Calculated properties

With PBEsol on r²SCAN+rVV10 geometries, we obtain for a zero-bias MIM junction of FE ZrO2(111) (Pca2_1) with Ru(0001) on both sides (6 cation planes thick, hcp Ru strained to fit the film, abrupt single-domain model, polarization counted from cubic fluorite, with 1/2 O added and 1/2 H added for each outermost cation at its top interface, polarized toward the top interface) (remark: not checked against measurements; includes any change in the interface's reconstruction) an energy change from the stoichiometric interface (relative to O2 and H2 at 0 K, uncorrected) of -3.30 eV per OH added.